Simulation summary

When a surface Al atom (bonded to 5 O, and to N of the adsorbate; 1.9 Å below the adsorbate-free surface's top heavy atom) beside intact adsorbed pyridine on Al₂O₃ (amorphous, 7.2 surface OH per nm²) (coverage = 0.90/nm2) is calculated with PBEsol ΔSCF on r²SCAN+rVV10 geometries (remark: one small patch, and a learned potential made the glass; the surface is metastable, as it has a lower form), the Al 2p3/2 core-level shift with respect to the substrate line is 0.45 eV.
When an O atom (bonded to 3 In; to 3 In and 1 Ga without the defect; 2.80 Å from the defect) at an O vacancy (charge 0; the missing O was bonded to 1 In and 2 Ga; nearest metals Ga at 1.4 Å, In at 1.9 Å, Ga at 2.0 Å, In at 3.5 Å and In at 3.6 Å) in amorphous indium gallium zinc oxide with an atomic ratio of In:Ga:Zn = 4:1:1 is calculated with DFT (r2SCAN) (remark: such values missed their lab check; a learned potential made the glass), the ¹⁷O quadrupole coupling C_Q (eQV_zz/h) is 3.13 MHz and the η (EFG) is 0.68.
We ran r²SCAN+rVV10 on t-Hf₀.₅Zr₀.₅O₂:Gd (P42/nmc) with 6.25% Gd on the cation sublattice and 1.56% charge-compensating V_O on the O sublattice (εxx = εyy = -1% referred to the polar phase's (001) plane, this phase's own lowest-energy orientation, one SQS realization, Hf₁₅Zr₁₅Gd₂O₆₃) (remark: this method missed its lab check; the tetragonal cell is distorted, and is tetragonal only on average) and found that its one third of the trace of the static dielectric tensor at fixed strain is 35.6, its static dielectric constant ε33 along the film normal (fixed strain, 4-fold axis along the normal) is 21.7, its lowest principal clamped static permittivity ε^S is 21.6, its median principal value of the static relative permittivity tensor, constant strain is 38.3 and its highest principal static k value at fixed strain is 46.9.
When aqueous-phase [NiF(OH)(H₂O)₄] (spin-1 octahedral complex) is calculated with B3LYP-D4/C-PCM with no outer waters, the highest harmonic frequency is 3832 cm⁻¹.